| Crystal | Case | Method | Remark | Ionization potential (IP) [eV] |
|---|---|---|---|---|
| SSeSn | two-dimensional (2D) nanosheet | PBE+D3(BJ) | doubtful | 5.97 |
| S2W | two-dimensional (2D) nanosheet, 2L, θ = 180°, S atop S | HSE06@PBE | - | 5.71 |
| CaCl2 | two-dimensional (2D) nanosheet, bilayer, parallel stacking, Cl above subsurface Cl | r2SCAN+D3(BJ) | - | 8.43 |
| InGaSe2 | sheet, two layers, turned 180°, Se over Se | PBE+D3(BJ) | doubtful | 5.83 |
| Hf2N2IBr | sheet, two layers, turned 180°, I over Hf | PBE+D3(BJ) | doubtful | 5.34 |
| CdCl2 | two-dimensional (2D) nanosheet | SCAN | - | 8.40 |
| O2W | two-dimensional (2D) nanosheet, 2L, θ = 180°, O atop O | PBE0@PBE | - | 6.97 |
| Se2W | two-dimensional (2D) nanosheet, 2L, θ = 180°, Se atop Se | r2SCAN+rVV10 | - | 5.32 |